{"compound": "HfIn₃Sc₃MgO₁₂", "space_group": "C2", "method": "rSCAN", "remark": "doubtful: it includes the strain energy of another functional's geometry", "heat of formation [eV/atom]": -2.8}
{"compound": "cesium metaarsenite", "space_group": "Pbcm", "method": "DFT (PBEsol)", "heat of formation [eV/atom]": -1.5}